Compound  Symmetry  Case  Theory  Remark  A_iso(¹H) [MHz]  ¹H anisotropic hyperfine constant b (A∥ = a + 2b) [MHz]  Voronoi atomic spin population ρ [electrons]
β-Si3N4  P63/m  Si on N's site next to interstitial H, charge -1, spin 1/2, on the N site with 3 Si at a mean 1.74 Å, about C1 symmetry, nucleus: H with 1 Si at 1.57 Å, part of the defect, 1.57 Å from the atom with the most spin  PBEsol on HSE06 geometries  this charge is never the stable one  312  1.40  0.202
monoclinic HfO2  P21/c  Si on Hf's site next to interstitial H, charge 0, spin 1/2, about C1 symmetry, nucleus: H with 1 O at 1.00 Å, part of the defect, 1.9 Å from the atom with the most spin  DD-PBE0 on HSE06 geometries  this charge is never the stable one  1.26  37.5  0.230